According to DFT-PBEsol, Mn6Si3Ge in No. 160 (P = 3 GPa) has a total magnetic moment per atom of 0.58 Bohr magnetons per atom. At the DFT-HSE06 level, Cu2Ga2STe3 in No. 7 (42% unlike-species pairs, P1 ordering) shows a cell volume per atom of 25.2 Å³ per atom. According to MACE-MPA-0 (machine-learned potential), AlB2-type NbB2 in No. 191 has a cell volume per atom of 9.5 Å³ per atom. According to DFT-r2SCAN, Ta4VC4 in No. 87 has an E_f of -0.71 eV/atom.